DFT results

With N12, we obtain for a neutral Sb vacancy (site 3 of 3) in GaAl3AsSb3 (P3m1) (32-atom cell) a theoretical gap between filled and empty levels of 0.000 eV. Calculations on the Mg_Mn defect (site 1 of 2) in BiInMn2O6 (R3, No. 146) (1 in every 8 substituted) with r2SCAN meta-GGA yield a theoretical gap between filled and empty levels of 0.000 eV. Calculations on N substituting for Se (site 2 of 2) in W3Se2Te4 (P3m1) (1 in 8) with r2SCAN meta-GGA (remark: doubtful: the moment doesn't fit the electron count, so bands are partly filled on this k-mesh) yield a theoretical gap between filled and empty levels of 0.000 eV. With SG4, we obtain for the As_Se defect (site 2 of 2) in CdCu2SSe3Sn (Cm, No. 8) (1 in every 12 substituted) a theoretical gap between filled and empty levels of 0.000 eV. With HSE06 hybrid DFT, we obtain for W substituting for Nb in Nb2Ga3Al3 (P-4m2) (1 in 8) a theoretical gap between filled and empty levels of 0.000 eV. Calculations on the Sn_i^× defect in S3SeSnZr (Pmn2_1, No. 31) (periodic cell with 24 atoms) with rVV10 yield a theoretical gap between filled and empty levels of 0.000 eV. With r2SCAN meta-GGA, we obtain for the V_Cd^× defect in Cd2Hg5Te7 (I-4m2, No. 119) (periodic cell with 28 atoms) a theoretical gap between filled and empty levels of 0.000 eV. With r2SCAN+rVV10, we obtain for the Pb_Ti defect in 1T-S2Ti (1 in every 9 substituted) a theoretical gap between filled and empty levels of 0.000 eV. With rVV10, we obtain for the As_Te defect (site 1 of 7) in STe7W4 (P3m1, No. 156) (1 in every 28 substituted) a theoretical gap between filled and empty levels of 0.000 eV. Calculations on Sn substituting for Al (site 1 of 2) in In3Al2P5 (Cm) (1 in 6) with HSE06 hybrid DFT yield a theoretical gap between filled and empty levels of 0.000 eV. Calculations on Al6C3N2 (R-3m, No. 166) with vdW-DF-cx yield a theoretical gap between filled and empty levels of 0.000 eV. Calculations on the Mn_Si defect (site 5 of 8) in Ge5Si8Sn3 (P3m1, No. 156) (1 in every 24 substituted) with PBEsol0 yield a theoretical gap between filled and empty levels of 0.000 eV, a net spin moment of the cell of 3 μB and a largest spin moment on one atom of 4.015 μB. With SG4, we obtain for the Tl_In defect in AuCuIn2Te4 (I-42m, No. 121) (1 in every 8 substituted) a theoretical gap between filled and empty levels of 0.000 eV. Calculations on Ge substituting for Bi in NaMnBi (P4/nmm) (1 in 8) with MS-B86bl yield a theoretical gap between filled and empty levels of 0.000 eV. Calculations on the O_S defect in stannite Ag2S4SnZn (1 in every 16 substituted) with DFT-LDA yield a theoretical gap between filled and empty levels of 0.000 eV. With HSEsol, we obtain for Ag3SiF7 (Cm) a theoretical gap between filled and empty levels of 2.757 eV. Calculations on a neutral In vacancy (5-fold site) in a sheet of BiIn3Te6 (40-atom cell) with DFT (PBEsol) yield a theoretical gap between filled and empty levels of 0.000 eV. Calculations on the Ga_Ge defect (next to 1 Ge, 1 Si and 2 Sn) in Ge2Si9Sn5 (P1, No. 1) (1 in every 4 substituted) with DFT (PBEsol) yield a theoretical gap between filled and empty levels of 0.000 eV. Calculations on Cd substituting for W in 2H-WS2 (P63/mmc) (1 in 8) with r2SCAN50 (remark: doubtful: the moment doesn't fit the electron count, so bands are partly filled on this k-mesh) yield a theoretical gap between filled and empty levels of 0.000 eV, a net spin moment of the cell of 3.5 μB and a largest spin moment on one atom of 0.541 μB. Calculations on the V_Sn^× defect (site 2 of 2) in MgO8Sn3Zn (Cm, No. 8) (periodic cell with 26 atoms) with PBE0 yield a theoretical gap between filled and empty levels of 2.075 eV, a net spin moment of the cell of 4 μB and a largest spin moment on one atom of 0.848 μB. With DFT (PBEsol), we obtain for the Ag_Ge defect in chalcopyrite As2CdGe (I-42d, No. 122) (1 in every 8 substituted) a theoretical gap between filled and empty levels of 0.000 eV. Calculations on Ge3Sn (Pmm2, No. 25) with HSE06 hybrid DFT yield a theoretical gap between filled and empty levels of 0.000 eV. With HISS, we obtain for the V_Sb^× defect (site 1 of 2) in O7Sb2Sr2 (Imma, No. 74) (periodic cell with 44 atoms) a theoretical gap between filled and empty levels of 0.631 eV, a net spin moment of the cell of 5 μB and a largest spin moment on one atom of 0.880 μB. Calculations on the Ga_Si defect in Ag2SiSrTe4 (I222, No. 23) (1 in every 4 substituted) with r2SCAN meta-GGA yield a theoretical gap between filled and empty levels of 0.000 eV. With B1WC, we obtain for AsIn2Sb (Pm, No. 6) a theoretical gap between filled and empty levels of 0.046 eV. With r2SCAN meta-GGA, we obtain for the Sn_Sb defect (3-fold site) in Mg2Ra3Sb4 (C2/m, No. 12) (1 in every 16 substituted) a theoretical gap between filled and empty levels of 0.000 eV. With DFT (PBEsol), we obtain for the Ti_Al defect in Al2Ru (I4/mmm, No. 139) (1 in every 18 substituted) a theoretical gap between filled and empty levels of 0.000 eV. Calculations on a neutral Cu interstitial in Ag6TeO6 (R-3) (26-atom cell) with HLE17 yield a theoretical gap between filled and empty levels of 0.000 eV. Calculations on the V_Cd^× defect (site 1 of 4) in Cd2S2TeZn (P3m1, No. 156) (periodic cell with 36 atoms) with HSE06 hybrid DFT yield a theoretical gap between filled and empty levels of 0.000 eV. Calculations on the As_Te defect (site 1 of 4) in Ge4S3Sn3Te4 (Cm, No. 8) (25% As doping) with DFT (PBEsol) (remark: doubtful: it relaxed to a cell whose proportions differ from the given one's by over 8%) yield a theoretical gap between filled and empty levels of 0.000 eV. Calculations on the Si_Ga defect (site 3 of 4) in Ga2InP3 (P3m1, No. 156) (1 in every 12 substituted) with HSE06 hybrid DFT yield a theoretical gap between filled and empty levels of 0.000 eV. With r2SCAN50, we obtain for the V_H^× defect (site 2 of 2) in clinohedrite (CaH2O5SiZn) (periodic cell with 40 atoms) a theoretical gap between filled and empty levels of 6.717 eV, a net spin moment of the cell of 1 μB and a largest spin moment on one atom of 0.415 μB.